Formula, Space group, Case, Method, Bayesian error estimate σ for the adsorption energy of sulfur (BEEF-vdW) [eV]
η2-AlCu, -, (010)-oriented surface, the study of adsorption in BEEF-vdW (on RPBE's structures), 0.19
Al3ZnCu6, P21/m, "(10-1)-oriented surface, slab: large", the study of adsorption in BEEF-vdW (on RPBE's structures), 0.16
AlCu7, Fm-3m, "(100)-oriented surface, slab: large", the study of adsorption in BEEF-vdW (on RPBE's structures), 0.18
Ru2O5, C2/c, (20-1)-oriented surface, the study of adsorption in BEEF-vdW (on RPBE's structures), 0.38